Task: estimate the PBEsol+D3 result for Sr4AsBiO [I4mm].
Answer: V/N 28.6 Å³ per atom